We ran r²SCAN+rVV10 on BaMnS2 (Cmcm) and found that its bulk over shear modulus is 2.15, its longitudinal sound speed is 4.42 km/s, its transverse sound speed is 2.37 km/s, its mean sound speed is 2.64 km/s, its Debye temperature is 269 K and its minimum lattice thermal conductivity is 0.60 W/(m K).
When Cu2Sb2S5 (C2/m) is calculated with r²SCAN+rVV10 (remark: metallic, and in good metals electrons carry most of the heat), the bulk over shear modulus is 2.67, the longitudinal sound speed is 3.55 km/s, the transverse sound speed is 1.77 km/s, the mean sound speed is 1.99 km/s, the Debye temperature is 213 K and the minimum lattice thermal conductivity is 0.51 W/(m K).
We ran DFT (r2SCAN) on RhAu2Zn6 (C2/m) (remark: metallic, and in good metals electrons carry most of the heat) and found that its bulk over shear modulus is 3.50, its longitudinal sound speed is 4.08 km/s, its transverse sound speed is 1.85 km/s, its mean sound speed is 2.09 km/s, its Debye temperature is 255 K and its minimum lattice thermal conductivity is 0.73 W/(m K).
When Y3Mg3Pd2Ag (P-62m) is calculated with DFT (r2SCAN) (remark: metallic, and in good metals electrons carry most of the heat), the bulk over shear modulus is 3.55, the longitudinal sound speed is 4.22 km/s, the transverse sound speed is 1.91 km/s, the mean sound speed is 2.15 km/s, the Debye temperature is 228 K and the minimum lattice thermal conductivity is 0.57 W/(m K).
We ran DFT (r2SCAN) on Ag5Au6Ge (Immm) (remark: metallic, and in good metals electrons carry most of the heat) and found that its bulk over shear modulus is 6.39, its longitudinal sound speed is 3.22 km/s, its transverse sound speed is 1.16 km/s, its mean sound speed is 1.32 km/s, its Debye temperature is 151 K and its minimum lattice thermal conductivity is 0.46 W/(m K).
We ran DFT (r2SCAN) on ordered FeRu2Ga0.5Al0.5 (P4/mmm) (remark: metallic, and in good metals electrons carry most of the heat) and found that its bulk over shear modulus is 1.87, its longitudinal sound speed is 6.43 km/s, its transverse sound speed is 3.59 km/s, its mean sound speed is 4.00 km/s, its Debye temperature is 505 K and its minimum lattice thermal conductivity is 1.4 W/(m K).
When MoOF (C2/m) is calculated with r²SCAN+U+rVV10, the bulk over shear modulus is 1.59, the longitudinal sound speed is 4.65 km/s, the transverse sound speed is 2.72 km/s, the mean sound speed is 3.02 km/s, the Debye temperature is 385 K and the minimum lattice thermal conductivity is 1.0 W/(m K).
When Ba2GaTaO6 (Fm-3m) is calculated with DFT (r2SCAN), the bulk over shear modulus is 1.86, the longitudinal sound speed is 6.13 km/s, the transverse sound speed is 3.43 km/s, the mean sound speed is 3.82 km/s, the Debye temperature is 482 K and the minimum lattice thermal conductivity is 1.3 W/(m K).
We ran DFT (r2SCAN) on Co4InSe8 (F-43m) (remark: metallic, and in good metals electrons carry most of the heat) and found that its bulk over shear modulus is 5.58, its longitudinal sound speed is 3.71 km/s, its transverse sound speed is 1.41 km/s, its mean sound speed is 1.60 km/s, its Debye temperature is 174 K and its minimum lattice thermal conductivity is 0.48 W/(m K).
We ran DFT (r2SCAN) on La2CuGe (P21/m) (remark: metallic, and in good metals electrons carry most of the heat) and found that its bulk over shear modulus is 2.25, its longitudinal sound speed is 3.62 km/s, its transverse sound speed is 1.92 km/s, its mean sound speed is 2.14 km/s, its Debye temperature is 214 K and its minimum lattice thermal conductivity is 0.47 W/(m K).
We ran DFT (r2SCAN) on MnNiCuIn (F-43m) (remark: metallic, and in good metals electrons carry most of the heat) and found that its bulk over shear modulus is 2.92, its longitudinal sound speed is 4.65 km/s, its transverse sound speed is 2.26 km/s, its mean sound speed is 2.53 km/s, its Debye temperature is 312 K and its minimum lattice thermal conductivity is 0.87 W/(m K).
When γ-NaAlO2 is calculated with DFT (r2SCAN), the bulk over shear modulus is 2.00, the longitudinal sound speed is 7.23 km/s, the transverse sound speed is 3.96 km/s, the mean sound speed is 4.41 km/s, the Debye temperature is 568 K and the minimum lattice thermal conductivity is 1.6 W/(m K).
We ran r²SCAN+U on ZnMn2CrO6 (P1) and found that its bulk over shear modulus is 2.71, its longitudinal sound speed is 7.39 km/s, its transverse sound speed is 3.67 km/s, its mean sound speed is 4.12 km/s, its Debye temperature is 571 K and its minimum lattice thermal conductivity is 1.8 W/(m K).
We ran r²SCAN+rVV10 on CaBiSe2F (P4/nmm) and found that its bulk over shear modulus is 2.54, its longitudinal sound speed is 3.81 km/s, its transverse sound speed is 1.93 km/s, its mean sound speed is 2.17 km/s, its Debye temperature is 225 K and its minimum lattice thermal conductivity is 0.52 W/(m K).
When RuW2Se4 (P-1) is calculated with DFT (r2SCAN), the bulk over shear modulus is 1.52, the longitudinal sound speed is 3.32 km/s, the transverse sound speed is 1.97 km/s, the mean sound speed is 2.18 km/s, the Debye temperature is 232 K and the minimum lattice thermal conductivity is 0.52 W/(m K).
We ran DFT (r2SCAN) on Sr2LaCu2GaO7 (Ima2) and found that its bulk over shear modulus is 2.08, its longitudinal sound speed is 5.89 km/s, its transverse sound speed is 3.19 km/s, its mean sound speed is 3.56 km/s, its Debye temperature is 445 K and its minimum lattice thermal conductivity is 1.2 W/(m K).
When Zr2MnIr3 (R-3m) is calculated with DFT (r2SCAN) (remark: metallic, and in good metals electrons carry most of the heat), the bulk over shear modulus is 2.06, the longitudinal sound speed is 5.15 km/s, the transverse sound speed is 2.80 km/s, the mean sound speed is 3.12 km/s, the Debye temperature is 365 K and the minimum lattice thermal conductivity is 0.92 W/(m K).
When TiMnCo (Imma) is calculated with DFT (r2SCAN) (remark: metallic, and in good metals electrons carry most of the heat), the bulk over shear modulus is 1.43, the longitudinal sound speed is 6.13 km/s, the transverse sound speed is 3.69 km/s, the mean sound speed is 4.08 km/s, the Debye temperature is 509 K and the minimum lattice thermal conductivity is 1.3 W/(m K).
When La3ScAl8 (P3m1) is calculated with DFT (r2SCAN) (remark: metallic, and in good metals electrons carry most of the heat), the bulk over shear modulus is 1.52, the longitudinal sound speed is 5.59 km/s, the transverse sound speed is 3.31 km/s, the mean sound speed is 3.66 km/s, the Debye temperature is 393 K and the minimum lattice thermal conductivity is 0.88 W/(m K).
We ran r²SCAN+rVV10 on TeSe2 (C2) and found that its bulk over shear modulus is 1.65, its longitudinal sound speed is 2.70 km/s, its transverse sound speed is 1.56 km/s, its mean sound speed is 1.73 km/s, its Debye temperature is 168 K and its minimum lattice thermal conductivity is 0.34 W/(m K).
When Sc8FeGa2 (C2/m) is calculated with DFT (r2SCAN) (remark: metallic, and in good metals electrons carry most of the heat), the bulk over shear modulus is 2.03, the longitudinal sound speed is 5.24 km/s, the transverse sound speed is 2.86 km/s, the mean sound speed is 3.19 km/s, the Debye temperature is 346 K and the minimum lattice thermal conductivity is 0.81 W/(m K).
When HfCoRhGa (F-43m) is calculated with DFT (r2SCAN) (remark: metallic, and in good metals electrons carry most of the heat), the bulk over shear modulus is 2.46, the longitudinal sound speed is 4.95 km/s, the transverse sound speed is 2.54 km/s, the mean sound speed is 2.84 km/s, the Debye temperature is 346 K and the minimum lattice thermal conductivity is 0.93 W/(m K).
When YTiGe3 (P63/mmc) is calculated with DFT (r2SCAN) (remark: metallic, and in good metals electrons carry most of the heat), the bulk over shear modulus is 1.81, the longitudinal sound speed is 5.37 km/s, the transverse sound speed is 3.03 km/s, the mean sound speed is 3.37 km/s, the Debye temperature is 374 K and the minimum lattice thermal conductivity is 0.88 W/(m K).
When LaCo2AlC (Cmcm) is calculated with DFT (r2SCAN) (remark: metallic, and in good metals electrons carry most of the heat), the bulk over shear modulus is 1.52, the longitudinal sound speed is 5.19 km/s, the transverse sound speed is 3.07 km/s, the mean sound speed is 3.40 km/s, the Debye temperature is 409 K and the minimum lattice thermal conductivity is 1.0 W/(m K).